When brookite TiO2 (#61) is calculated with GGA-PBEsol (remark: doubtful: it includes the strain energy of another functional's geometry), the ΔE vs. anatase is 7.58 meV per atom.